Computed values

Compound; Symmetry; Method; Result
Ag2 In1 La3; P4/mmm; r2SCAN; worst-axis resistivity scaling figure of merit ρ0 × λ 19.1 ×10⁻¹⁶ Ω m²
B2 Ga1 Ir5 Y2; P4/mbm; r2SCAN; worst-axis resistivity scaling figure of merit ρ0 × λ 59.9 ×10⁻¹⁶ Ω m²
Ag1 Al1 Sc1; P-62m; r2SCAN; worst-axis resistivity scaling figure of merit ρ0 × λ 113 ×10⁻¹⁶ Ω m²
Ag6 Au6 Ba1; Immm; r2SCAN; worst-axis resistivity scaling figure of merit ρ0 × λ 19.6 ×10⁻¹⁶ Ω m²
La3RuIn; P-1; r2SCAN; "worst-axis resistivity scaling figure of merit ρ0 × λ 40.4 ×10⁻¹⁶ Ω m²; spin polarisation of the current 12 %"
Hf4NiAs; I422; r2SCAN; worst-axis resistivity scaling figure of merit ρ0 × λ 17.1 ×10⁻¹⁶ Ω m²
Ga1 In5 Mg6; C2/m; r2SCAN; worst-axis resistivity scaling figure of merit ρ0 × λ 12.1 ×10⁻¹⁶ Ω m²
CaGaBi2; P4/nmm; r2SCAN+rVV10; worst-axis resistivity scaling figure of merit ρ0 × λ 111 ×10⁻¹⁶ Ω m²
Cu1 In2 Ni3 Zr2; P3m1; r2SCAN; worst-axis resistivity scaling figure of merit ρ0 × λ 29.3 ×10⁻¹⁶ Ω m²
Al3 Si2 Y3 Zn1; P-62m; r2SCAN; worst-axis resistivity scaling figure of merit ρ0 × λ 30.1 ×10⁻¹⁶ Ω m²
ZrCoGe; P-62m; r2SCAN; worst-axis resistivity scaling figure of merit ρ0 × λ 62.2 ×10⁻¹⁶ Ω m²
Ag1 Fe1 Pd6; P4/mmm; r2SCAN; "worst-axis resistivity scaling figure of merit ρ0 × λ 10.5 ×10⁻¹⁶ Ω m²; spin polarisation of the current 36 %"
Bi4 Ca1 Ti3; Fmmm; r2SCAN; worst-axis resistivity scaling figure of merit ρ0 × λ 590 ×10⁻¹⁶ Ω m²
LaCu3Ga2; Cmmm; r2SCAN; worst-axis resistivity scaling figure of merit ρ0 × λ 14.4 ×10⁻¹⁶ Ω m²
Co3 Pt1; Pmm2; r2SCAN; "worst-axis resistivity scaling figure of merit ρ0 × λ 13.3 ×10⁻¹⁶ Ω m²; spin polarisation of the current 58 %"
chromium phosphide; Pnma; r2SCAN; worst-axis resistivity scaling figure of merit ρ0 × λ 119 ×10⁻¹⁶ Ω m²